Crystal & Space group & Functional & Electron effective mass m* [m0] \\
\hline
rhombohedral SnHfS4 & R3m, #160 & rVV10 & 1.07 \\
orthorhombic ordered Hg0.2Zn0.8Se0.8Te0.2 & Imm2, #44 & r²SCAN+SOC & 0.09 \\